Within HSE06, the (010) surface of Rb2NaMnO4 (space group P21/m) (14.9 Å film) is found to have an E_vac − E_CBM of 1.99 eV.
A (110) film of Tl5BiTe4 (about 9 Å thick (on the ordered crystal's own axes), with Ag for the outermost Tl) was studied in HSE12s, where its E_vac − E_CBM equals 3.75 eV.
Within HISS+SOC, the (100) face of HgSe (space group Pmmn, orthorhombic) (8.7 Å slab) is found to have an E_vac − E_CBM of 4.53 eV.
A 2D slab of ZrS₂ was studied in MS0, where its E_vac − E_CBM equals 5.13 eV.
A sheet of Y2CI2 (space group R-3m) (1 layer) was studied in HSE06+D3, where its E_vac − E_CBM equals 4.41 eV.
Within HLE17, the (100) face of AuAsO₃ (space group C2/m, monoclinic) (7.3 Å slab) is found to have an E_vac − E_CBM of 7.20 eV.
The (010) surface of CdZn3S3Te (space group Cm) (4.0 Å film) was studied in PBEsol, where its E_vac − E_CBM equals 3.22 eV.
Within HSE06, the (112̄0) face of PbSnSSe (space group R3m, rhombohedral) (8.4 Å slab) (remark: doubtful: the cells may differ in a second way, such as a distortion that only some of them made, so their differences needn't come from the stated change) is found to have an E_vac − E_CBM of 3.25 eV.
Within PBEsol, a (010) film of LuYO4 (about 7 Å thick (on the ordered crystal's own axes), with Dy for the outermost Lu) is found to have an E_vac − E_CBM of 2.96 eV.
Br_Cl in a sheet of ScOCl (1/8 substitution) was studied in HISS, where its E_vac − E_CBM equals 3.03 eV.
The (100) surface of Rb2MgCl2Br2 (space group I4/mmm) (12.5 Å film) was studied in r2SCAN, where its E_vac − E_CBM equals 1.47 eV.
Within r2SCAN, the (100) face of BeCdSn₂As₄ (space group I4̄, tetragonal) (14.5 Å slab) is found to have an E_vac − E_CBM of 3.88 eV.
The (112̄0) face of Zr₂N₂Te (space group P6₃/mmc, hexagonal) (7.3 Å slab) was studied in r2SCAN+SOC, where its E_vac − E_CBM equals 4.43 eV.
The (100) face of CsAlTe₂ (space group I4/mcm, tetragonal) (4.5 Å slab) was studied in HSE06, where its E_vac − E_CBM equals 2.39 eV.
The (112̄0) face of NaRhS₂ (space group P3̄m1, trigonal) (7.2 Å slab) was studied in LDA, where its E_vac − E_CBM equals 4.55 eV.
The (100) face of Cd₂OSe (space group Pnma, orthorhombic) (9.0 Å slab) was studied in r2SCAN, where its E_vac − E_CBM equals 4.63 eV.